- anatase (titania), Ti-site Fe (FeTi), charge 0, spin 2, about D2d symmetry, nucleus: Ti with 6 O at 1.88 to 2.01 Å, 3.04 Å from the atom with the most spin, mean of 4 alike: PBEsol on HSE06 geometries (remark: not checked against measurements) nuclear quadrupole coupling constant CQ of ⁴⁷Ti 3.90 MHz